When zinc-blende gallium(III) arsenide (F-43m) (+2% biaxial strain parallel to (110), zero out-of-plane strain) is calculated with CHGNet 0.3.0 (machine-learned potential), the strain energy is 3.242 meV per atom and the ⟨σ∥⟩ (tension positive) is 1.402 GPa.

We ran optB88-vdW on Al2AsSb (R3m) (-1% uniaxial strain along [11-20]) and found that its strain energy is 0.767 meV per atom and its stress along the uniaxial loading direction (positive for tension) is -0.921 GPa.

We ran DFT (PBEsol) on CoNi3Si8 (Cmmm) (uniaxial [010] strain of +4.5%, laterally clamped) (remark: doubtful) and found that its strain energy is 16.83 meV per atom.

We ran PBEsol+D3(BJ) on CdI2-type tin(IV) selenide ((0001) in-plane biaxial strain of +2%) and found that its strain energy is 6.139 meV per atom and its ⟨σ∥⟩ (tension positive) is 1.743 GPa.

We ran r2SCAN+rVV10 on trigonal tellurium (P3221) ((0001) in-plane biaxial strain of -2.25%) and found that its strain energy is 3.419 meV per atom and its ⟨σ∥⟩ (tension positive) is -0.705 GPa.

When chalcopyrite AGSe ((001) in-plane biaxial strain of -3.6%) is calculated with DFT-LDA, the strain energy is 11.78 meV per atom and the ⟨σ∥⟩ (tension positive) is -2.238 GPa.

When MoSi2C3 (P3m1) ((0001) in-plane biaxial strain of +1.5%) is calculated with PET-OMat-S (machine-learned potential), the strain energy is 6.439 meV per atom and the ⟨σ∥⟩ (tension positive) is 5.543 GPa.

When Nb3CrN4 (Imm2) (-1.5% biaxial strain parallel to (010), zero out-of-plane strain) is calculated with RPBE (remark: doubtful: it includes the strain energy of another functional's geometry), the strain energy is 39.32 meV per atom.

We ran PET-OMat-S (machine-learned potential) on Ti2PtNiSi4 (Pm) (+1% biaxial strain in the (001) plane, other dimensions held) and found that its strain energy is 2.668 meV per atom and its ⟨σ∥⟩ (tension positive) is 2.799 GPa.

When Mo3SnS8 (P-6m2) ((0001) in-plane biaxial strain of +1%) is calculated with r2SCAN+D3(BJ), the strain energy is 2.959 meV per atom and the ⟨σ∥⟩ (tension positive) is 2.635 GPa.

When HfZr2WF12 (R-3m) (under uniaxial strain of -1.5% in the [1-100] direction) is calculated with PET-OMat-S (machine-learned potential), the strain energy is 0.003 meV per atom and the stress along the uniaxial loading direction (positive for tension) is 0.027 GPa.

We ran r2SCAN meta-GGA on HfTa2ZrSi4 (Pmm2) ((001) in-plane biaxial strain of -1%) (remark: doubtful) and found that its strain energy is 2.445 meV per atom.

We ran MS2 on SnSi3 (P-4m2) (applied [100]–[001] shear of +5.4%) and found that its strain energy is 13.36 meV per atom and its tangential stress is 3.396 GPa.

We ran SevenNet-l3i5 (machine-learned potential) on Cu2CdSnTe2S2 (Fmm2) (+3% biaxial strain parallel to (001), zero out-of-plane strain) and found that its strain energy is 15.44 meV per atom and its ⟨σ∥⟩ (tension positive) is 2.948 GPa.

When InGaAl2O6 (R3) ((10-10) in-plane biaxial strain of -2.4%) is calculated with DFT-LDA, the strain energy is 14.01 meV per atom and the ⟨σ∥⟩ (tension positive) is -9.990 GPa.

We ran PBE+D4 on zabuyelite (lithium carbonate) (C2/c) ((100) in-plane biaxial strain of -0.75%) and found that its strain energy is 0.357 meV per atom and its ⟨σ∥⟩ (tension positive) is -0.769 GPa.

When Pb4SnS5 (Immm) (+2.25% shear strain between [100] and [001]) is calculated with DFT-LDA, the strain energy is 2.858 meV per atom and the tangential stress is 1.652 GPa.

We ran MACE-MPA-0 (machine-learned potential) on MgZn6O7 (Imm2) ((001) in-plane biaxial strain of +1%) and found that its strain energy is 0.789 meV per atom and its ⟨σ∥⟩ (tension positive) is 0.998 GPa.

We ran DFT (PBE) on W3MoO12 (Pmm2) (under uniaxial strain of +1.2% in the [010] direction) and found that its strain energy is 1.288 meV per atom and its stress along the uniaxial loading direction (positive for tension) is 2.523 GPa.

We ran DFT (PBEsol) on AlVC2 (P3m1) (+2% biaxial strain parallel to (0001), zero out-of-plane strain) (remark: doubtful) and found that its strain energy is 12.87 meV per atom.

We ran PET-OMat-S (machine-learned potential) on AuAg3In3Ga (Amm2) (-3% biaxial strain in the (010) plane, other dimensions held) and found that its strain energy is 18.22 meV per atom and its ⟨σ∥⟩ (tension positive) is -5.205 GPa.

We ran DFT (PBE) on 4H-silicon carbide ((0001) in-plane biaxial strain of +0.75%) and found that its strain energy is 2.086 meV per atom and its ⟨σ∥⟩ (tension positive) is 4.243 GPa.

We ran GFN1-xTB (tight binding) on zinc-blende aluminum arsenide ((001) in-plane biaxial strain of -1.5%) and found that its strain energy is 2.450 meV per atom and its ⟨σ∥⟩ (tension positive) is -1.253 GPa.

When Li4AgF5 (R-3m) (+1% biaxial strain in the (0001) plane) is calculated with PET-MAD-S 1.6 (machine-learned potential), the strain energy is 0.891 meV per atom and the ⟨σ∥⟩ (tension positive) is 1.532 GPa.